Simulation summary

L12 Ni3Pt(211) surface was studied in DFT (r2SCAN), where its surface energy equals 2.2 J/m². thiogallate-type CdAl2S4(110) surface was studied in DFT (r2SCAN), where its surface energy equals 0.7 J/m². Ge1 Ni2 P1 Sr2(201) surface [P21] (nonmagnetic calculation) was studied in DFT (r2SCAN), where its surface energy equals 1.0 J/m². Al1 Cu2 Ni1(001) surface [Pmma] (nonmagnetic calculation) was studied in DFT (r2SCAN), where its surface energy equals 1.6 J/m². Bi1 Pd2 Pt5(103) surface [I4/mmm] was studied in r2SCAN+rVV10, where its surface energy equals 1.8 J/m². Ag2 Al7 Y3(10-11) surface [R-3m] was studied in DFT (r2SCAN), where its surface energy equals 1.3 J/m². Within r2SCAN+rVV10, the (10-14) surface of CoZr16Br31 [R3m] is found to have a surface energy of 0.4 J/m². Al2 Ni3 Si3(010) surface [Pmmn] (nonmagnetic calculation) was studied in DFT (r2SCAN), where its surface energy equals 1.6 J/m². The (01-12) surface of Ta2Zn2N [P-3m1] was studied in DFT (r2SCAN), where its surface energy equals 1.6 J/m². Co2 Ge1 Ta1(101) surface [I4/mmm] was studied in DFT (r2SCAN), where its surface energy equals 1.9 J/m². Within r2SCAN+rVV10, Bi2 Cd1 Sn1(102) surface [I-42d] is found to have a surface energy of 0.5 J/m². O4 Pt1 Sr2(121) surface [Pbam] was studied in DFT (r2SCAN) (remark: may be polar), where its surface energy equals 1.3 J/m². Within r2SCAN+rVV10, the (10-10) surface of InAlS3 [P31c] (remark: perhaps lowered by a distortion) is found to have a surface energy of 0.7 J/m². The (010) surface of CuMg24Cd7O31F [Cm] was studied in DFT (r2SCAN), where its surface energy equals 1.4 J/m². Sb4 Se3 Te3(40-1) surface [Cm] was studied in r2SCAN+rVV10, where its surface energy equals 0.3 J/m². The (201) surface of BiGeSe2I [C2/m] was studied in r2SCAN+D4, where its surface energy equals 0.2 J/m². Within DFT-PBEsol, Mo4 Ta3 W5(20-1) surface [C2/m] is found to have a surface energy of 3.6 J/m². Within DFT (r2SCAN), O3 Sr2 Zn1(110) surface [Immm] is found to have a surface energy of 0.8 J/m². Within DFT (r2SCAN), Au1 B2 Mo1(0001) surface [P3m1] is found to have a surface energy of 1.4 J/m². Within DFT (r2SCAN), Ca7 Cd1 Sb16 Zn16(110) surface [C2/m] is found to have a surface energy of 0.4 J/m². The (311) surface of LaMgCo4 [F-43m] was studied in DFT (r2SCAN), where its surface energy equals 1.2 J/m². Cu3 La1(110) surface [Immm] was studied in r2SCAN+rVV10, where its surface energy equals 1.4 J/m². Within DFT (r2SCAN), Al4 Zn3 Zr1(001) surface [P4/mmm] (another cut of the same face) is found to have a surface energy of 1.2 J/m². The (-221) surface of MnFe4Ga [P-1] was studied in DFT (r2SCAN), where its surface energy equals 2.0 J/m². Within DFT (r2SCAN), Ga2 Ni2 Pt7 Zn7(221) surface [Cmmm] (nonmagnetic calculation) is found to have a surface energy of 1.5 J/m². Within DFT (r2SCAN), the (112) surface of Ba2AlNbO6 [Pmc21] (remark: perhaps lowered by a distortion) is found to have a surface energy of 0.8 J/m². Pd1 Si1 Sr1(412) surface [P213] was studied in DFT (r2SCAN), where its surface energy equals 1.1 J/m². Cr1 O4 W1(111) surface [P21/c] was studied in r2SCAN+U, where its surface energy equals 1.2 J/m². Within DFT (r2SCAN), Os1 Re3 Zr2(0001) surface [R-3] is found to have a surface energy of 3.0 J/m². Within DFT (r2SCAN), the (11-20) surface of Mo3NiSi4 [R3] (no spin) is found to have a surface energy of 2.0 J/m². N4 Na1 V3(01-12) surface [P-3m1] was studied in DFT (r2SCAN), where its surface energy equals 0.9 J/m². L12 Fe3Al(111) surface was studied in DFT (r2SCAN), where its surface energy equals 2.2 J/m².